According to DFT (r2SCAN), Sc₂Ga₂Al₃ (No. 12) has a nearest-neighbour Ga–Ga distance of 2.43 angstrom, a Ga–Al nearest-neighbor distance of 2.57 angstrom and a Sc–Ga nearest-neighbor distance of 2.80 angstrom. At the DFT (r2SCAN) level, Ti3Ge (I-4) shows a Ti–Ge nearest-neighbor distance of 2.58 angstrom. At the DFT (r2SCAN) level, LaYRhCu (Amm2) shows a Rh–Cu nearest-neighbor distance of 2.72 angstrom, a La–Rh nearest-neighbor distance of 2.99 angstrom and an Y–Cu nearest-neighbor distance of 2.99 angstrom. At the DFT (r2SCAN) level, Y₂Nb₂C₃ (No. 12) shows a Nb–C nearest-neighbor distance of 2.14 angstrom and an Y–C nearest-neighbor distance of 2.50 angstrom. According to DFT (r2SCAN), HfZnAl₂ (No. 123) has a Hf–Al nearest-neighbor distance of 2.84 angstrom and a Zn–Al nearest-neighbor distance of 2.84 angstrom. At the DFT (r2SCAN) level, La8Ru3Ir2 (C2/m) shows a La–Ru nearest-neighbor distance of 2.73 angstrom and a La–Ir nearest-neighbor distance of 2.85 angstrom. At the DFT (r2SCAN) level, IrPtB (No. 11) shows an Ir–B nearest-neighbor distance of 2.10 angstrom and a Pt–B nearest-neighbor distance of 2.19 angstrom. According to DFT (r2SCAN), Y₂Ni₃AlGe₄ (No. 115) has a Ni–Ge nearest-neighbor distance of 2.32 angstrom, an Al–Ge nearest-neighbor distance of 2.51 angstrom and an Y–Ge nearest-neighbor distance of 3.05 angstrom. At the r2SCAN+rVV10 level, C₆H₁₀N₄O (No. 2) shows a H–N nearest-neighbor distance of 1.01 angstrom, a C–H nearest-neighbor distance of 1.09 angstrom, a C–N nearest-neighbor distance of 1.16 angstrom, a C–O nearest-neighbor distance of 1.27 angstrom and a nearest-neighbour C–C distance of 1.40 angstrom. At the DFT (r2SCAN) level, ZrNi₆Zn₅ (No. 10) shows a Ni–Zn nearest-neighbor distance of 2.46 angstrom and a Zr–Ni nearest-neighbor distance of 2.59 angstrom. At the r2SCAN+rVV10 level, C₁₀H₁₃N₃O₃ (No. 4) shows a H–N nearest-neighbor distance of 1.02 angstrom, a C–H nearest-neighbor distance of 1.08 angstrom, a C–O nearest-neighbor distance of 1.23 angstrom, an O–N nearest-neighbor distance of 1.24 angstrom and a C–N nearest-neighbor distance of 1.36 angstrom. According to DFT (r2SCAN), MgCuAu14 (P4/mmm) has a nearest-neighbour Au–Au distance of 2.85 angstrom, a Cu–Au nearest-neighbor distance of 2.85 angstrom and a Mg–Au nearest-neighbor distance of 2.86 angstrom.